Computed values

Task: estimate the r2SCAN+rVV10 result for pentakis(dimethylamido)tantalum adsorbed on a full inhibitor layer of (dimethylamino)trimethylsilane (bound by SiMe3(NMe2) + H* → SiC3H9* + C2H7N; 2.8 per nm²), less one molecule per cell, on a-SiO2 slab with 4.1 surface OH per nm² (1.45 nm² periodic slab model) (remark: one patch of a glass that a learned potential made; the slab has a lower form).
Answer: closest approach of the molecule's H to any inhibitor Si atom 2.90 Å, precursor Ta height relative to the top of the undisturbed layer (highest heavy atom) 2.1 Å and net Bader charge of the adsorbed molecule 0.01 e

Task: estimate the r²SCAN result for an O atom (neighbours Zn at 1.86 Å (which has 4 O), Zn at 1.95 Å (4 O), In at 2.19 Å (6 O); 2.4 Å from the defect) at interstitial H (charge 0; as H on metal; nearest metals Zn at 1.7 Å, In at 2.1 Å, Zn at 3.0 Å, Zn at 3.3 Å and In at 3.4 Å) in amorphous In-Zn mixed oxide with a molar In-to-Zn ratio of 2:1 (remark: a learned potential made the glass; the structure isn't a minimum in HSE06; this form is never the stable one in HSE06).
Answer: integrated s spin density within the atom's PAW sphere 0.005 electrons and α minus β p-electron population in the atom's PAW sphere 0.152 electrons

Task: estimate the r2SCAN+rVV10 result for the ligand transfer F* + BCl3 → Cl* + BFCl2, which hands Cl to a top Al atom (originally bonded to 6 F; already with 1 Cl in place of as many F) on α-AlF3(01-12) at its sixfold site (1.92 nm² cell) (remark: not checked against measurements; the ligand ends on another atom).
Answer: reaction energy ΔE = E(separated products) − E(separated reactants) -0.26 eV

Q: What does r2SCAN+rVV10//rev-vdW-DF2 give for the reaction RuCp2(g) + 1/2 Si2H6(g) → RuSi(s) + 2 CpH(g) + 1/2 H2(g) (remark: this method missed its lab check, putting depositions too far uphill)?
A: The reaction energy (electronic) is -1.40 eV, the Gibbs free energy of reaction at 200 °C and 1 bar partial pressure of each gas is -2.09 eV, the Gibbs free energy of reaction at 300 °C and 1 bar partial pressure of each gas is -2.24 eV and the Gibbs free energy of reaction at 400 °C and 1 bar partial pressure of each gas is -2.39 eV.

Task: estimate the r2SCAN+rVV10 result for Si2Cl6 on Mo(110) bearing a (2×1) half layer of O at threefold sites (0.89 intact molecules per nm²) (remark: at best metastable, as a reacted form is lower in r2SCAN+rVV10).
Answer: surface distortion energy 0.01 eV, adsorbate strain energy (distortion/interaction analysis) 0.10 eV, interaction energy of adsorbate and substrate frozen in their adsorbed geometries -0.91 eV and nonlocal dispersion contribution to the adsorption energy -0.66 eV

Task: estimate the transition-state theory on optB88-vdW//r2SCAN+rVV10 result for the reaction O-[C5H13O2Si]* + MoO2Cl2 → O-MoOCl2(O[C5H13O2Si])* at a full inhibitor layer of trimethoxy(propyl)silane (bound by Si(nPr)(OMe)3 + H* → SiC5H13O2* + CH4O; 2.5 per nm²) on amorphous HfO2 with 6.7 OH per nm² (1.19 nm² cell, gas at 10 Pa) (remark: not checked against measurements; an unconfirmed saddle; one patch of a glass that a learned potential made; the product can fall back, so it assumes a further step that takes 1 s; with estimated vibrations).
Answer: log10 of the site-normalised net rate (s⁻¹) at 250 °C, parallel reactions not considered -11.4, log10 of the site-normalised net rate (s⁻¹) at 400 °C, parallel reactions not considered -12.0 and log10 of the site-normalised net rate (s⁻¹) at 550 °C, parallel reactions not considered -12.3

Q: What does harmonic transition-state theory on rev-vdW-DF2 give for the reaction Mo(NH3)Cl4* → Mo(NH3)Cl3* + Cl* on Mo/N-terminated β-Mo2N(001) (remark: this method missed its lab check on barriers)?
A: The log10 of the rate constant of the forward reaction in s⁻¹ at 200 °C is 8.3, the log10 of the rate constant of the forward reaction in s⁻¹ at 300 °C is 9.1, the log10 of the rate constant of the forward reaction in s⁻¹ at 400 °C is 9.7 and the common logarithm of the rate constant of the back reaction in s⁻¹ per site, at 300 °C and unit coverages is 7.7.

Q: What does optB88-vdW//rev-vdW-DF2 give for the reaction CH3C(CH2)CH3* → CH3C(CH2)CH2* + H* on Al-terminated RuAl(100) precovered with 1.9 tmm per nm² (1.07 nm² cell, tmm: trimethylenemethane) (remark: the same calculation in rev-vdW-DF2 missed its lab check on clean surfaces' barriers; any barrier to entering the layer is left out)?
A: The transition-state energy relative to the gas-phase reactant is 0.14 eV.

Task: estimate the rev-vdW-DF2 result for BH2F adsorbed on the Rh(111) surface (remark: this method missed its lab check on binding energies; some starts fell apart, so it may be short-lived).
Answer: G_ads (harmonic), 10 Pa, 200 °C 0.82 eV, G_ads (harmonic), 10 Pa, 300 °C 0.99 eV and G_ads (harmonic), 10 Pa, 400 °C 1.16 eV

Task: estimate the CCSD(T)//ωB97X-D3(BJ) result for the gas-phase dissociative electron attachment e⁻ + SeCl → Se + Cl⁻ (remark: not checked against measurements).
Answer: thermochemical threshold at 0 K -0.92 eV

Task: estimate the r2SCAN on r2SCAN+rVV10 geometries result for the adsorbed product of the step Hf-N-H* + SiH2I2 → Hf-N-SiH2I* + HI (earlier: HfCl4 binds at N-H and loses Cl as HCl, then NH3 replaces the grafted group's Cl with NH2, releasing HCl (three times)) on (0001) surface of β-Si3N4 with NH2 and NH coverages of 6.0 and 6.0 nm⁻² (0.67 nm⁻² coverage) (remark: the product may have lower forms).
Answer: vacuum level (VL) shift due to the adsorbate, referenced to the adsorbate-free surface 0.87 eV

Task: estimate the r2SCAN-D4/SMD//B3LYP-D4 result for Si-H bond cleavage in SiH(SiH3)2-H (Si cluster model) by aqueous HCl (direct mechanism with no adduct intermediate, 3 additional explicit waters, preformed etchant complex at 1 mol/L) (remark: this method missed its lab check; the change with temperature is unreliable).
Answer: per-bond log10 TST rate (rate in s⁻¹) for 1 M preassociated etchant at T = 80 °C -2.8

Task: estimate the HISS result for missing oxygen atom in amorphous In-Zn oxide with an In-to-Zn atomic ratio of 5:1 (remark: a learned potential made the glass; not checked against measurements; leaves out sites that trap nothing; some of its traps are shallow in r2SCAN, and may ionise in a larger cell).
Answer: spread (1σ) of the +2/0 defect transition level over sites 0.58 eV, standard deviation of the (+2/0) charge transition level over sites, after any downhill hop in each charge state 0.49 eV and σ[ε(+2/0)] over sites, both charges kept on one site 0.49 eV

Task: estimate the DD-PBE0 result for the O2 interstitial in amorphous InGaZnO4 with a low mass density of 5.53 g cm⁻³ (site: beside a void, form at q = 0: triplet O2, metal bonds: none on either O) (remark: a learned potential made the glass; not checked against measurements, and a related check on crystals missed; one site in one model).
Answer: U_eff 0.36 eV

Task: estimate the r²SCAN result for the point defect Hf_Ga in zinc-blende GaP.
Answer: nearest-neighbour Hf–P distance, charge state +1 2.48 Å, magnitude of the Hf displacement from its lattice site for defect charge +1 0.11 Å, nearest-neighbour Hf–P distance, charge state 0 2.46 Å, magnitude of the Hf displacement from its lattice site for defect charge 0 0.06 Å, nearest-neighbour Hf–P distance, charge state -1 2.45 Å and magnitude of the Hf displacement from its lattice site for defect charge -1 0.02 Å

Q: What does r2SCAN+rVV10 give for a 3-atom Ru cluster on bare AlN(10-10) (unreacted with the surface) (remark: this method missed its lab check; the flat form isn't level)?
A: The energy of the heaped or upright form less the flat-lying form is 0.62 eV.

Task: estimate the RPBE//r2SCAN+rVV10 result for the etch step *AsH2 + *AsH → *As + AsH3(g) (AsH3 forming from AsH2 and a neighbouring AsH; once the site has reacted with 3 HF) on bare In0.5Ga0.5As(110) (1.46 nm² cell) (remark: not checked against measurements; a better way to the gas may need less; the alloy is an ordered stand-in).
Answer: desorption energy of the volatile product 0.23 eV

Task: estimate the scalar-relativistic r2SCAN result for a neutral Mn atom interacting with a neutral Sr atom in vacuum (lowest-energy state found, separate α and β spatial orbitals).
Answer: net number of unpaired spins at a separation of 0.6 Å 1, net number of unpaired spins at a separation of 0.7 Å 1, net number of unpaired spins at a separation of 0.8 Å 1, net number of unpaired spins at a separation of 0.9 Å 1, net number of unpaired spins at a separation of 1 Å 1 and net number of unpaired spins at a separation of 1.1 Å 1

Task: estimate the binary-encounter-Bethe (BEB) theory on Hartree-Fock orbitals with an ωB97M-V threshold result for gaseous GeMe3(Me-amd) (name: (N,N'-dimethylacetamidinato)trimethylgermane) (remark: not checked against measurements).
Answer: 50 eV total electron ionisation (EI) cross-section 24.9 Å², 70 eV total electron ionisation (EI) cross-section 26.4 Å², 100 eV total electron ionisation (EI) cross-section 25.7 Å², 200 eV total electron ionisation (EI) cross-section 20.3 Å², 500 eV total electron ionisation (EI) cross-section 11.8 Å² and 1000 eV total electron ionisation (EI) cross-section 7.15 Å²

Task: estimate the ωB97X-D3(BJ) result for the reactant complex of the gas-phase oxidative addition Rh(C2H4)Cp + CH3CH2I → Rh(C2H4)(C2H5)CpI (spin singlet).
Answer: relative entropy at 298 K and 1 bar (vs. separated reactants) -171.9 J/(mol K) and net Hirshfeld charge on the first reactant moiety -0.16 e

Task: estimate the RPBE//r2SCAN+rVV10 result for the etch step *RuO3 + *F → RuO3F(g) (the Ru is an adatom, and takes F from the terrace) on Ru(0001) with 4.0 F per nm² on its terrace (1.01 nm² cell) (remark: not checked against measurements; a higher saddle may lie on the way; a lower path may exist; other bonds change too; the open-shell product is less sure; the path was followed in a higher electronic state).
Answer: E_a,overall (largest rise from any state to a later one, incl. desorption) 3.67 eV

Q: What does DD-r2SCAN give for the point defect Re_Zr in baddeleyite (ZrO2) (total spin moment of 0 μB in the +3 charge state and 1 μB in the +2 charge state) (remark: the host also self-traps holes; such barriers missed their lab check, and real ones can be far lower)?
A: The classical hole capture barrier at charge +2 from the configuration coordinate diagram is 0.21 eV and the nonradiative hole capture barrier in the Marcus approximation, charge state +2 before capture is 0.16 eV.

Task: estimate the ωB97M-V//ωB97X-D3(BJ) result for the gas-phase dissociation B(OH2)⁻ (in loosely held pieces) → B⁻ + H2O (remark: not checked against measurements).
Answer: fragmentation energy at 0 K 5.67 eV

Task: estimate the transition-state theory on rev-vdW-DF2//r2SCAN+rVV10 result for the reaction Si-H* + Si2Cl6 → Si-Cl* + SiH(SiCl3)Cl2 (ligand's swap with surface hydrogen; SiCl3 = trichlorosilyl) on Si(100)-2×1 fully terminated by H–Si–Si–H dimers (computational cell spanning 1.18 nm^2) (remark: not checked against measurements).
Answer: log10 of the first-order rate constant in s⁻¹ for barrier crossing from the adsorbed state at 300 °C 1.0 and log10 of the first-order rate constant in s⁻¹ for barrier crossing from the adsorbed state at 400 °C 2.7

Task: estimate the HSE06 on r2SCAN geometries result for an O atom (bonded to 2 In and 2 Zn at 1.88 to 2.20 Å) in amorphous phase of In-Ga-Zn-O with 5:1:6 cation stoichiometry (undefected host, quenched structure no. 1) (remark: such values missed their lab check; a learned potential made the glass; the sign means little, as η is near 1).
Answer: C_Q(¹⁷O) 2.04 MHz

Task: estimate the ωB97X-D3(BJ) result for gaseous BH3(OMe2)⁺ (doublet, cation of: (dimethyl ether)trihydridoboron).
Answer: zero-point vibrational energy 3.005 eV

Q: What does r2SCAN with half a core hole give for an O atom (neighbours Ga at 1.81 Å (which has 4 O), Zn at 1.91 Å (4 O), In at 2.11 Å (6 O)) in amorphous phase of In-Ga-Zn-O with 2:2:1 cation stoichiometry (quenched structure 3, no defects, broadening of 1 eV, energy axis shifted so the ZnO peak matches experiment) (remark: not checked against measurements; a learned potential made the glass)?
A: The σ_peak (O K-edge absorption, 1st of 2 peaks) is 0.94 Mb and the σ_peak (O K-edge, 2nd of 2 peaks) is 0.95 Mb.

Task: estimate the HSE result for the point defect Cu_Zn in cubic ZnTe (remark: a further charge may be stable; this method missed its lab check).
Answer: q_max (stable charge states) 0.00 e and lowest stable charge state -1 e

Q: What does r²SCAN give for interstitial Na in amorphous Ti42C17N41 (optimized from starting points in the largest free-volume pockets, avg. over sites) (remark: this method missed its lab check; a learned potential made the glass; single hops understate the barrier to diffusion)?
A: The single-hop diffusion barrier, easiest hop is 1.00 eV and the insertion energy at the transition state of the easiest hop, with respect to bulk Na is 0.76 eV.

Task: estimate the r2SCAN with HSE06 band edges result for the point defect La_Ta in B-Ta2O5 (C2/c) (chemical potentials referenced to the elemental phases) (remark: not converged with the cell's size; not checked against measurements).
Answer: E_form (E_F at midgap) 2.29 eV and most stable charge state with the Fermi level at midgap -2 e

Task: estimate the HSE result for the point defect Ca_In in ordered In0.125Al0.875N (Cm) (atomically ordered alloy, each species in equilibrium with its pure elemental phase) (remark: a lower state may be missing; not checked against measurements).
Answer: E_form (E_F at midgap) 0.08 eV, most stable charge state with the Fermi level at midgap -1 e, formation energy (charge +1, Fermi level at VBM) 0.74 eV, formation energy (charge 0, Fermi level at VBM) 1.21 eV and formation energy (charge -1, Fermi level at VBM) 2.35 eV

Q: What does PBEsol ΔSCF on r2SCAN+rVV10 geometries give for a surface Al atom (bonded to F and 3 O; 1.6 Å below the adsorbate-free surface's top heavy atom) beside intact adsorbed HCl on amorphous Al2O3 surface with F at an areal density of 7.2 atoms/nm² (0.90 nm⁻² coverage) (remark: its lab check passed, but had no case like this; one small patch, and a learned potential made the glass; the surface is metastable, as it has a lower form; a bond of the surface opens)?
A: The Al 2p3/2 binding energy shift relative to the substrate peak is -0.14 eV.